Computed values

crystal; theory; remark; zero-frequency dielectric constant
amorphous 57.5In₂O₃–42.5ZnO (mol%); DFT-r2SCAN; a learned potential made the glass; 14.8
amorphous Si₀.₅₆Ba₀.₃₁Ca₀.₁₃O₁.₂₅₄N₀.₂₀₄; DFT-r2SCAN; a learned potential made the glass; 10.0
amorphous As₃₁Ge₃₁S₃₈; DFT-r2SCAN; a learned potential made the glass; 12.2
amorphous Hf38Si28Zr26Ta8 oxide; DFT-r2SCAN; a learned potential made the glass; 13.4